Computed values

ordered Mg0.2Zn0.8Se (I-4m2) by TASK → calculated direct band gap 3.075 eV